orthorhombic CsPbBr₃ (space group Pnma), (010)-oriented surface, film 4.5 angstroms in thickness by GGA-PBE (remark: doubtful: it includes the strain energy of another functional's geometry) → surface energy 0.11 J/m²
InCu₃O₂ (space group P2), (100)-oriented surface, film 13.7 angstroms in thickness by PBE+U (remark: doubtful: it includes the strain energy of another functional's geometry) → surface energy 0.49 J/m²
fluorite-type NiSi₂, (110)-oriented surface, film 9.6 angstroms in thickness by MACE-MPA-0 (machine-learned potential) → surface energy 1.17 J/m²
KAg₂AsO₄ (space group I4̄2m), (100)-oriented surface, film 11.8 angstroms in thickness by SevenNet-0 (machine-learned potential) → surface energy 0.25 J/m²
Li2MgPb (space group P63/mmc), (0001) surface, 17.3 Å film by GGA-PBE (remark: doubtful: it includes the strain energy of another functional's geometry) → surface energy 0.27 J/m²
rock-salt TiN, (110)-oriented surface, film 4.5 angstroms in thickness by MACE-MPA-0 (machine-learned potential) → surface energy 2.84 J/m²
InGa₂PAs₂ (space group P3m1), (112̄0)-oriented surface, film 4.0 angstroms in thickness by r²SCAN (remark: doubtful: it includes the strain energy of another functional's geometry) → surface energy 0.51 J/m²
CdGeN2 (space group P3m1), (11-20) surface, 8.2 Å film by PET-OMAD-S (machine-learned potential) → surface energy 0.67 J/m²
CoCuSn₂ (space group P3̄m1), (112̄0)-oriented surface, film 6.0 angstroms in thickness by GGA-PBEsol → surface energy 1.31 J/m²
alpha-WB (space group I41/amd), (110) surface, 4.4 Å film by PET-OMat-S (machine-learned potential) → surface energy 2.32 J/m²
AlB2-type MgB₂, (112̄0)-oriented surface, film 7.7 angstroms in thickness by PET-MAD-S 1.6 (machine-learned potential) → surface energy 2.50 J/m²
TiNbO4 (space group Cmmm), (010) surface, 10.1 Å film by r²SCAN → surface energy 0.70 J/m²
antifluorite Li₂Te (space group Fm3̄m), (311)-oriented surface, film 11.8 angstroms in thickness by GGA-PBE → surface energy 0.53 J/m²
CdHgSeTe (space group R3m), (112̄0)-oriented surface, film 6.7 angstroms in thickness by MACE-MPA-0 (machine-learned potential) → surface energy 0.15 J/m²
ordered Zr₀.₅Ti₀.₅N (space group Pmmn), (100)-oriented surface, film 4.6 angstroms in thickness by revPBE (remark: doubtful: it includes the strain energy of another functional's geometry) → surface energy 2.37 J/m²
NiTeSe (space group P3m1), (11-20) surface, 7.4 Å film by PET-OMat-S (machine-learned potential) → surface energy 0.59 J/m²